Simulation summary

WMoSTe3 (P3m1), +1% biaxial strain in the (0001) plane by GW (G₀W₀@LDA) (remark: doubtful: the step to a band edge, which was taken from another method's bands, may not hold here) → calculated band gap 0.56 eV